Formula	Symmetry	Theory	Result
Au2 Cu1 Pd2	C2/m	r2SCAN	lightness (L*) 81; a* 1; b* 4; CIELAB chroma C* 5
Bi2 Cr1 Se6 Tl3	C2/m	r2SCAN+rVV10	nearest-neighbour bond length d(Cr–Se) 2.59 Å; nearest-neighbour bond length d(Bi–Se) 2.92 Å; nearest-neighbour bond length d(Tl–Se) 3.19 Å